Relaxed structures from a DFT study of Al on C's site at the 90° Shockley partial in C (Fd-3m)

They can include metastable forms and reference structures, such as a clean host or a free molecule. Learned potentials proposed many of the starting structures, and made any amorphous part.

The defect in the dipole's cell (AlC575, charge -1), relaxed in r2SCAN:
576
Lattice="12.3639 -12.4029 0.0097 13.8274 12.4029 -0.0127 0 0 10.0687" pbc="T T T"
C 12.919 -10.565 0.016
C 14.332 -10.034 0.017
C 9.909 -8.52 0.012
C 14.274 -8.491 0.012
C 11.36 -7.99 0.012
C 15.697 -7.96 0.009
C 6.93 -6.462 0.012
C 11.339 -6.438 0.01
C 15.684 -6.435 0.007
C 8.399 -5.926 0.004
C 12.798 -5.924 0.009
C 12.819 -4.38 0.008
C 17.144 -4.411 0.007
C 14.286 -3.874 0.006
C 18.591 -3.926 0.018
C 5.405 -3.847 0.004
C 9.899 -3.842 0.006
C 18.63 -2.397 0.027
C 22.823 -2.418 -0.001
C 9.962 -2.289 0.008
C 14.357 -2.333 0.004
C 2.359 -1.812 0.015
C 11.48 -1.791 0.007
C 2.192 -0.244 0.032
C 11.631 -0.247 0.017
C 0.702 0.269 0.015
C 4.978 0.318 0.046
C 13.119 0.255 0.003
C 13.257 1.799 0.005
C 22.368 1.764 0.006
C 4.83 1.893 0.007
C 8.997 1.928 0.018
C 19.263 2.226 0.033
C 14.751 2.301 0.001
C 23.805 2.334 0.004
C 10.431 2.374 0.006
C 14.822 3.848 0.002
C 19.275 3.812 0.016
C 10.484 3.9 0.005
C 11.933 4.391 0.003
C 16.31 4.359 0.003
C 20.761 4.351 0.006
C 7.632 5.946 -0.002
C 11.954 5.925 0.002
C 16.33 5.921 0.001
C 9.076 6.435 0.011
C 13.406 6.436 0
C 17.801 6.442 0.003
C 9.074 7.946 0.024
C 13.383 7.984 -0.002
C 17.773 8.011 -0.002
C 10.501 8.463 -0.003
C 14.823 8.508 -0.002
C 14.755 10.056 -0.002
C 11.853 10.547 -0.011
C 20.072 -1.934 0.114
C 8.775 0.445 0.174
C 20.402 -0.454 0.408
C 7.272 0.457 0.843
C 21.892 -0.444 1.087
C 6.944 1.943 1.138
C 7.665 -3.813 1.234
C 7.676 -2.232 1.203
C 9.265 -1.741 1.249
C 18.101 -0.323 1.232
C 15.302 0.23 1.236
C 24.734 0.254 1.245
C 15.456 1.766 1.249
C 8.325 2.473 1.248
C 5.476 4.458 1.23
C 14.125 5.925 1.232
C 12.587 10.041 1.25
C 10.746 -10.581 1.268
C 12.172 -10.047 1.272
C 12.105 -8.502 1.27
C 16.421 -8.469 1.261
C 9.148 -8.024 1.27
C 13.541 -7.979 1.27
C 9.131 -6.448 1.266
C 13.523 -6.438 1.268
C 17.835 -6.439 1.253
C 19.275 -5.957 1.263
C 6.19 -5.939 1.267
C 10.604 -5.925 1.268
C 14.968 -5.925 1.266
C 19.287 -4.457 1.275
C 10.619 -4.365 1.267
C 14.991 -4.391 1.265
C 6.175 -4.346 1.259
C 20.718 -3.967 1.312
C 12.104 -3.861 1.267
C 16.443 -3.895 1.264
C 20.715 -2.471 1.349
C 16.506 -2.36 1.261
C 3.131 -2.318 1.274
C 12.173 -2.315 1.268
C 17.956 -1.883 1.269
C 22.113 -1.941 1.259
C 4.59 -1.759 1.283
C 13.664 -1.811 1.262
C 13.802 -0.269 1.255
C 4.434 -0.198 1.343
C 9.517 -0.192 1.312
C 2.888 0.296 1.304
C 10.975 0.28 1.283
C 19.906 1.696 1.334
C 11.102 1.828 1.269
C 2.709 1.858 1.268
C 21.536 2.222 1.27
C 12.568 2.324 1.264
C 16.986 2.268 1.252
C 4.097 2.405 1.259
C 17.042 3.828 1.256
C 21.495 3.819 1.262
C 12.638 3.866 1.26
C 8.343 3.959 1.257
C 18.538 4.336 1.271
C 9.782 4.423 1.262
C 14.108 4.368 1.254
C 9.793 5.935 1.266
C 18.552 5.924 1.259
C 11.235 6.438 1.263
C 15.598 6.441 1.252
C 11.224 7.966 1.262
C 15.57 7.996 1.256
C 12.649 8.496 1.258
C 17.024 8.529 1.257
C 14 10.572 1.253
C 13.849 12.143 1.254
C 19.553 0.156 1.469
C 7.37 -0.159 2.317
C 22.486 0.204 2.441
C 6.201 2.47 2.434
C 12.922 -10.563 2.53
C 14.333 -10.031 2.533
C 9.905 -8.525 2.527
C 14.274 -8.491 2.528
C 11.359 -7.993 2.527
C 15.697 -7.967 2.524
C 6.924 -6.464 2.527
C 11.338 -6.44 2.526
C 15.684 -6.442 2.523
C 8.394 -5.923 2.521
C 12.797 -5.925 2.526
C 17.119 -5.939 2.517
C 12.819 -4.381 2.525
C 17.136 -4.429 2.523
C 8.398 -4.339 2.512
C 18.574 -3.963 2.527
C 14.285 -3.874 2.523
C 5.436 -3.817 2.522
C 9.893 -3.836 2.526
C 18.595 -2.478 2.537
C 22.821 -2.399 2.524
C 9.945 -2.279 2.53
C 14.355 -2.333 2.52
C 5.393 -2.218 2.514
C 2.352 -1.812 2.527
C 11.473 -1.788 2.531
C 15.82 -1.837 2.517
C 7.022 -1.698 2.45
C 15.949 -0.29 2.502
C 24.028 -0.281 2.475
C 2.187 -0.241 2.538
C 11.624 -0.247 2.545
C 17.407 0.184 2.473
C 0.708 0.272 2.52
C 13.123 0.257 2.529
C 17.663 1.734 2.535
C 13.261 1.798 2.52
C 22.335 1.764 2.502
C 4.805 1.943 2.525
C 8.964 1.875 2.516
C 10.415 2.35 2.523
C 14.76 2.29 2.505
C 23.795 2.325 2.51
C 14.832 3.818 2.501
C 10.474 3.887 2.52
C 6.197 3.965 2.471
C 20.759 4.347 2.525
C 11.929 4.384 2.519
C 16.321 4.354 2.511
C 7.625 4.452 2.507
C 11.951 5.917 2.518
C 16.365 5.926 2.5
C 7.624 5.954 2.513
C 9.059 6.435 2.521
C 13.42 6.424 2.478
C 17.82 6.447 2.507
C 9.072 7.943 2.542
C 13.385 7.986 2.514
C 17.786 8.028 2.512
C 10.496 8.47 2.525
C 14.821 8.508 2.513
C 14.752 10.058 2.511
C 11.841 10.57 2.499
C 19.975 -1.946 2.646
C 8.822 0.315 2.553
C 19.254 2.231 2.582
C 19.268 3.812 2.55
C 5.027 0.447 2.697
C 19.649 -0.46 2.943
C 6.518 0.453 3.375
C 18.147 -0.451 3.612
C 14.241 5.844 3.592
C 21.943 -0.314 3.738
C 6.845 1.931 3.669
C 14.131 4.349 3.739
C 15.623 6.423 3.736
C 12.576 10.071 3.746
C 10.737 -10.584 3.782
C 12.168 -10.048 3.787
C 12.103 -8.503 3.787
C 16.42 -8.463 3.788
C 9.158 -8.008 3.787
C 13.54 -7.981 3.787
C 9.137 -6.442 3.782
C 13.522 -6.44 3.785
C 17.839 -6.439 3.774
C 6.183 -5.94 3.786
C 10.606 -5.921 3.784
C 14.966 -5.928 3.783
C 19.277 -5.95 3.786
C 6.172 -4.35 3.779
C 10.622 -4.365 3.783
C 14.988 -4.397 3.782
C 19.288 -4.447 3.796
C 20.722 -3.957 3.818
C 12.106 -3.86 3.783
C 16.435 -3.905 3.78
C 7.659 -3.815 3.77
C 16.491 -2.381 3.779
C 3.123 -2.323 3.78
C 12.177 -2.316 3.784
C 7.667 -2.23 3.751
C 17.924 -1.933 3.768
C 22.088 -1.89 3.778
C 4.559 -1.759 3.777
C 13.667 -1.809 3.78
C 9.226 -1.742 3.809
C 13.805 -0.265 3.782
C 4.286 -0.189 3.839
C 15.294 0.237 3.769
C 2.84 0.295 3.805
C 10.926 0.285 3.817
C 24.728 0.256 3.751
C 11.09 1.825 3.787
C 15.448 1.779 3.777
C 2.705 1.864 3.785
C 12.566 2.324 3.779
C 16.967 2.282 3.777
C 21.583 2.294 3.791
C 4.097 2.421 3.786
C 8.285 2.389 3.758
C 17.034 3.836 3.778
C 21.525 3.849 3.782
C 8.321 3.919 3.765
C 12.634 3.865 3.775
C 18.53 4.346 3.791
C 9.763 4.4 3.774
C 5.48 4.455 3.752
C 9.759 5.927 3.762
C 18.54 5.926 3.779
C 11.187 6.421 3.771
C 11.217 7.964 3.778
C 15.567 7.997 3.768
C 12.64 8.546 3.766
C 17.018 8.525 3.771
C 14.005 10.585 3.765
C 13.856 12.149 3.758
C 20.714 -2.451 3.852
C 9.369 -0.198 3.857
C 20.129 1.723 3.857
C 20.495 0.178 3.988
C 6.425 -0.179 4.83
C 12.92 -10.562 5.05
C 9.909 -8.52 5.047
C 14.274 -8.49 5.047
C 11.36 -7.99 5.046
C 15.698 -7.959 5.043
C 6.924 -6.462 5.046
C 11.339 -6.438 5.044
C 15.686 -6.434 5.042
C 8.396 -5.926 5.038
C 12.798 -5.924 5.044
C 17.126 -5.929 5.036
C 12.819 -4.379 5.043
C 17.145 -4.411 5.041
C 8.402 -4.348 5.028
C 14.286 -3.873 5.041
C 5.402 -3.848 5.038
C 9.898 -3.842 5.04
C 22.821 -2.414 5.033
C 5.343 -2.291 5.028
C 9.961 -2.289 5.042
C 14.357 -2.331 5.039
C 2.372 -1.788 5.05
C 11.479 -1.791 5.041
C 15.829 -1.837 5.032
C 6.796 -1.724 4.962
C 15.998 -0.296 5.002
C 24.08 -0.277 5.013
C 17.554 0.19 4.962
C 22.635 0.197 4.979
C 0.704 0.275 5.05
C 13.119 0.258 5.037
C 17.701 1.735 5.01
C 13.257 1.804 5.039
C 22.367 1.765 5.041
C 4.83 1.893 5.041
C 14.751 2.309 5.036
C 23.805 2.334 5.039
C 6.203 2.449 4.968
C 10.415 2.357 5.04
C 19.271 3.813 5.05
C 10.463 3.865 5.039
C 14.828 3.852 5.036
C 6.193 3.955 5.001
C 7.625 4.442 5.024
C 11.889 4.366 5.037
C 16.31 4.359 5.037
C 20.758 4.351 5.04
C 7.628 5.947 5.032
C 11.747 5.85 5.038
C 16.329 5.914 5.036
C 9.064 6.436 5.045
Al 13.413 6.444 5.034
C 17.794 6.44 5.038
C 17.768 8.009 5.033
C 13.371 8.214 5.031
C 10.497 8.466 5.031
C 14.829 8.561 5.032
C 14.781 10.088 5.032
C 11.847 10.56 5.023
C 14.332 -10.032 5.051
C 18.592 -3.926 5.053
C 18.631 -2.397 5.061
C 20.073 -1.934 5.149
C 2.2 -0.232 5.067
C 11.631 -0.246 5.051
C 4.977 0.318 5.08
C 8.988 1.916 5.052
C 19.26 2.228 5.068
C 9.07 7.947 5.058
C 8.768 0.439 5.209
C 20.402 -0.454 5.443
C 7.268 0.453 5.879
C 21.893 -0.442 6.122
C 7.675 -2.233 6.238
C 6.941 1.94 6.174
C 10.745 -10.581 6.304
C 12.172 -10.046 6.307
C 12.105 -8.502 6.305
C 16.422 -8.468 6.296
C 9.147 -8.024 6.305
C 13.542 -7.979 6.304
C 9.13 -6.448 6.3
C 13.523 -6.438 6.302
C 17.837 -6.439 6.29
C 19.277 -5.957 6.301
C 6.184 -5.939 6.304
C 10.603 -5.925 6.302
C 14.969 -5.924 6.3
C 19.288 -4.457 6.311
C 10.619 -4.365 6.301
C 14.992 -4.391 6.299
C 6.172 -4.347 6.294
C 20.718 -3.967 6.348
C 12.104 -3.86 6.302
C 16.444 -3.895 6.298
C 7.663 -3.813 6.268
C 16.506 -2.358 6.295
C 3.133 -2.314 6.31
C 12.173 -2.315 6.302
C 17.956 -1.882 6.303
C 22.113 -1.94 6.295
C 4.591 -1.758 6.319
C 13.664 -1.809 6.297
C 9.264 -1.741 6.284
C 13.801 -0.266 6.29
C 18.1 -0.322 6.266
C 9.515 -0.193 6.347
C 15.301 0.236 6.274
C 2.89 0.301 6.34
C 10.974 0.279 6.318
C 24.734 0.255 6.283
C 11.099 1.825 6.304
C 15.454 1.775 6.29
C 2.71 1.86 6.304
C 21.535 2.222 6.305
C 12.568 2.326 6.301
C 16.984 2.272 6.29
C 4.097 2.406 6.294
C 8.321 2.47 6.284
C 17.04 3.83 6.296
C 21.494 3.82 6.296
C 12.635 3.866 6.301
C 8.338 3.955 6.295
C 18.535 4.336 6.309
C 9.772 4.418 6.301
C 14.131 4.351 6.332
C 5.477 4.459 6.266
C 9.764 5.937 6.324
C 18.542 5.923 6.3
C 11.189 6.428 6.303
C 15.623 6.426 6.333
C 11.218 7.971 6.293
C 15.568 8 6.297
C 12.64 8.547 6.298
C 17.022 8.53 6.294
C 12.574 10.069 6.308
C 14.002 10.584 6.292
C 13.851 12.149 6.29
C 20.716 -2.471 6.385
C 4.436 -0.196 6.379
C 19.905 1.697 6.369
C 19.552 0.156 6.503
C 14.242 5.845 6.478
C 7.369 -0.16 7.353
C 8.398 -4.339 7.546
C 7.021 -1.698 7.486
C 15.949 -0.29 7.537
C 24.028 -0.28 7.521
C 17.407 0.184 7.508
C 22.486 0.205 7.478
C 22.335 1.764 7.537
C 23.795 2.325 7.545
C 6.201 2.469 7.47
C 6.197 3.965 7.508
C 7.624 4.452 7.545
C 14.752 10.057 7.548
C 11.841 10.57 7.549
C 12.922 -10.563 7.566
C 14.333 -10.031 7.569
C 9.905 -8.525 7.562
C 14.274 -8.491 7.563
C 11.359 -7.993 7.562
C 15.697 -7.967 7.559
C 6.924 -6.464 7.563
C 11.338 -6.44 7.56
C 15.684 -6.442 7.558
C 8.394 -5.923 7.555
C 12.797 -5.925 7.56
C 17.119 -5.939 7.553
C 12.819 -4.381 7.559
C 17.136 -4.429 7.557
C 18.574 -3.963 7.562
C 14.285 -3.874 7.557
C 5.436 -3.817 7.559
C 9.893 -3.836 7.56
C 18.595 -2.479 7.571
C 22.821 -2.399 7.562
C 9.945 -2.279 7.565
C 14.355 -2.333 7.554
C 5.393 -2.218 7.55
C 2.352 -1.812 7.563
C 11.473 -1.788 7.566
C 15.82 -1.837 7.551
C 2.187 -0.241 7.572
C 11.624 -0.247 7.581
C 0.708 0.272 7.557
C 8.821 0.315 7.588
C 13.122 0.257 7.565
C 17.662 1.734 7.571
C 13.26 1.798 7.559
C 4.805 1.943 7.561
C 8.964 1.875 7.552
C 19.254 2.23 7.617
C 10.414 2.35 7.559
C 14.76 2.29 7.564
C 14.832 3.818 7.569
C 19.268 3.812 7.586
C 10.474 3.887 7.557
C 20.759 4.347 7.56
C 11.929 4.384 7.556
C 16.32 4.354 7.56
C 11.951 5.917 7.555
C 16.365 5.926 7.569
C 7.624 5.953 7.561
C 9.059 6.435 7.574
C 13.42 6.424 7.592
C 17.82 6.447 7.567
C 9.072 7.943 7.581
C 13.385 7.985 7.551
C 17.786 8.028 7.552
C 10.496 8.47 7.557
C 14.821 8.508 7.551
C 19.975 -1.946 7.681
C 5.027 0.447 7.732
C 19.649 -0.46 7.977
C 6.518 0.453 8.411
C 18.147 -0.452 8.646
C 6.846 1.932 8.705
C 10.738 -10.584 8.818
C 12.168 -10.049 8.822
C 12.103 -8.503 8.822
C 16.419 -8.464 8.823
C 9.159 -8.008 8.821
C 13.54 -7.981 8.821
C 9.139 -6.442 8.816
C 13.522 -6.441 8.819
C 17.837 -6.439 8.811
C 19.276 -5.95 8.825
C 6.189 -5.94 8.823
C 10.606 -5.921 8.818
C 14.966 -5.928 8.817
C 10.622 -4.365 8.817
C 14.988 -4.398 8.817
C 19.288 -4.447 8.832
C 6.175 -4.35 8.815
C 12.106 -3.86 8.817
C 16.435 -3.906 8.814
C 7.661 -3.814 8.804
C 16.491 -2.383 8.813
C 3.121 -2.328 8.816
C 12.177 -2.317 8.818
C 7.668 -2.23 8.786
C 17.924 -1.934 8.802
C 22.088 -1.892 8.813
C 4.558 -1.761 8.814
C 13.667 -1.811 8.815
C 9.226 -1.741 8.844
C 13.805 -0.268 8.817
C 21.942 -0.315 8.774
C 15.296 0.231 8.806
C 2.838 0.289 8.841
C 24.728 0.255 8.789
C 11.093 1.828 8.822
C 15.45 1.77 8.818
C 2.704 1.861 8.821
C 12.567 2.322 8.816
C 16.969 2.279 8.814
C 21.584 2.293 8.826
C 4.096 2.42 8.821
C 8.289 2.392 8.793
C 17.036 3.835 8.817
C 21.527 3.849 8.816
C 8.325 3.922 8.802
C 12.637 3.865 8.815
C 18.533 4.345 8.829
C 9.772 4.405 8.814
C 14.108 4.366 8.818
C 5.479 4.455 8.787
C 9.788 5.926 8.82
C 14.125 5.924 8.838
C 18.549 5.927 8.82
C 11.234 6.43 8.811
C 15.597 6.439 8.817
C 11.224 7.959 8.809
C 15.568 7.993 8.809
C 12.65 8.494 8.806
C 17.02 8.524 8.808
C 12.588 10.043 8.804
C 14.003 10.573 8.805
C 13.854 12.143 8.795
C 20.722 -3.957 8.854
C 20.714 -2.451 8.887
C 4.285 -0.191 8.875
C 9.371 -0.196 8.892
C 10.926 0.286 8.852
C 20.13 1.723 8.891
C 20.495 0.177 9.023
C 6.427 -0.177 9.865
C 6.798 -1.723 9.997
C 15.999 -0.302 10.036
C 24.082 -0.282 10.047
C 17.555 0.187 9.996
C 22.636 0.194 10.013
C 17.704 1.732 10.045
C 6.204 2.45 10.002
C 6.194 3.955 10.035
C 17.123 -5.929 10.07
C 8.404 -4.348 10.062
C 5.344 -2.291 10.062
C 15.83 -1.84 10.066
C 7.627 4.443 10.058
